Simulation summary

Calculations on the gas-phase reaction SiCl2(SMe2) → SiCl2 + Me2S with a collision-limit estimate on CCSD(T)//PBE0-D3(BJ) (remark: not checked against measurements) yield an upper-bound log10 k(p→∞) at 200 °C, with k in s⁻¹ of 10.5, an upper-bound log10 k(p→∞) at 300 °C, with k in s⁻¹ of 11.7 and an upper-bound log10 k(p→∞) at 400 °C, with k in s⁻¹ of 12.6.

Calculations on the Na–Ir pair (neutral atoms, isolated) (lowest-lying state found, central collision (b = 0), energy in the centre-of-mass frame) with scalar-relativistic PBE0 (remark: not checked against measurements; lacks spin-orbit coupling, which matters here) yield a distance of closest approach r_0 at E = 1 eV of 1.884 Å, a distance of closest approach r_0 at E = 3 eV of 1.745 Å, a distance of closest approach r_0 at E = 10 eV of 1.500 Å, a distance of closest approach r_0 at E = 30 eV of 1.250 Å and a distance of closest approach r_0 at E = 100 eV of 0.993 Å.

With RPA@PBEsol//r2SCAN+rVV10, we obtain for EtSH adsorbed on amorphous SiO2 with 4.1 OH per nm² (adsorbed as the whole molecule, 0.69 per square nanometre) (remark: the same calculation in CCSD(T)-corrected RPA+rSE missed its lab check; one small patch, and a learned potential made the glass; the surface is metastable, as it has a lower form) an adsorption energy (negative if bound) of -0.55 eV.

With HSE06 on r2SCAN geometries, we obtain for an In atom (neighbours O at 2.04, 2.09, 2.10 and 2.10 Å; nearest metal Zn at 3.21 Å; 4.87 Å from the defect) at an O vacancy (charge +1; the missing O was bonded to 1 Ga and 2 Zn; nearest metals Ga at 1.9 Å, Zn at 2.3 Å, Zn at 2.3 Å, Zn at 3.1 Å and In at 3.7 Å) in amorphous InGaZnO4 with a low mass density of 5.24 g cm⁻³ (remark: not checked against measurements; a learned potential made the glass; this method's Ga and In couplings were 30 to 70% too small in two measured radicals; the isotropic part lacks core polarization; this form is never the stable one in HSE06) an A_iso(¹¹⁵In) of 40.8 MHz, a ¹¹⁵In hyperfine interaction along the principal axis of weakest coupling of 40.0 MHz, a ¹¹⁵In A-tensor principal value (middle by absolute value) of 40.3 MHz and a largest-magnitude principal value of the ¹¹⁵In hyperfine tensor of 42.0 MHz.

With PBE0-D3(BJ), we obtain for the gas-phase reaction ZnMe(iBu) → ZnMe + iBu a Zn-C internuclear distance to the outgoing ligand in the undissociated reactant of 1.944 Å, a total Wiberg-Mayer bond index to the leaving ligand of 0.54, a relaxed force constant of the dissociating bond of 213 N/m, a Σq_Bader over the atoms of the leaving ligand, reactant state of -0.39 e and a vertical bond dissociation energy, electronic energy only of 329 kJ mol⁻¹.

With r2SCAN ΔSCF on r2SCAN+rVV10 geometries, we obtain for an N atom (bonded to 2 C and Si, and to Ta of the surface; one of 2 alike) of intact adsorbed SiMe2(NMe2)2 on clean, distorted cubic TaN(100) surface (areal coverage of 0.65 per square nanometer) (remark: its lab check passed, but had no case like this; the thin slab distorts; the surface is metastable, as it has a lower form; partly dissociated, with a bond stretched by over 18%; the slab is probably too thin, so it may be 0.4 eV off; the hole is probably overscreened in this small cell) a N 1s binding energy (referenced to the Fermi level, calibrated to one measured line) of 399.37 eV, a N 1s BE shift from the substrate signal of 0.95 eV and a N 1s final-state shift vs. the substrate line of 1.37 eV.

With r2SCAN + T-matrix and Boltzmann transport, we obtain for interstitial F in diamond-cubic Ge (space group Fd-3m) (charge -1, no free-carrier scattering, 1e20 defects/cm³) (remark: this method missed its lab check on dopants that give free carriers) a κ_L (300 K, massless defect, IFC perturbation only) of 50.1 W m⁻¹ K⁻¹.

With r2SCAN, we obtain for an O atom (bonded to 2 In and 1 Zn; 2.73 Å from the defect) at an O vacancy holding one H (charge -1; as H on metal; the missing O was bonded to 3 In and 1 Ga; nearest metals Ga at 1.6 Å, In at 2.2 Å, In at 2.4 Å, In at 2.5 Å and Ga at 3.4 Å) in amorphous oxide with a metal composition of In:Ga:Zn = 2:1:2 (remark: such values missed their lab check; a learned potential made the glass; the structure isn't a minimum in HSE06; it may ionize in a larger cell; metals trap two of the electrons, and in HSE06 such forms are almost never as stable as charge +1) a C_Q(¹⁷O) of 4.33 MHz and a η_Q of 0.42.

Calculations on an added Al atom in borophosphosilicate glass, 3 B + 2 P per 14 Si (energetically preferred site of each cell, arithmetic mean over cells) with r2SCAN (remark: not checked against measurements; the glass is a bond-switching model) yield a (3+/+) level relative to the valence band maximum of 0.69 eV and a (+/0) level relative to the valence band maximum of 3.53 eV.

Calculations on the etch step (*Si)2(*SiCl)Si• + CH3Cl(g) → (*Si)2(*SiCl)SiCl + CH3(g) (the dangling bond taking Cl from CH3Cl) on Si(100)-(2×1), with one Cl on each dimer atom (1.18 nm² cell) with RPBE//r2SCAN+rVV10 (remark: not checked against measurements) yield a pre-reaction adsorption energy, negative for a bound state of 0.09 eV, a ΔE_rxn (separated reactants → separated products) of -0.13 eV, a final-state energy before desorption, relative to the separated reactants of -0.08 eV and a ΔE_des of the gaseous product of -0.05 eV.

Calculations on the V_Lu defect in Al2Lu (space group Fd-3m) with r2SCAN + dilute-defect thermodynamics (remark: this method missed its lab check on diffusion in compounds) yield an E_f^eff (300 °C, stoichiometric) of 1.91 eV, an apparent activation energy of defect formation at 300 °C for a 0.2 at.% Al excess of 0.77 eV and an apparent activation energy of defect formation at 300 °C for a 0.2 at.% Lu excess of 3.05 eV.

With optB88-vdW//rev-vdW-DF2, we obtain for SiCl2SiCl3(ads) on Si-terminated WSi2(112), tetragonal phase (remark: the same calculation in rev-vdW-DF2 missed its lab check; some starts fell apart, so it may be short-lived) an energy of formation from HCl(g), SiH4(g) and H2(g) of -5.63 eV.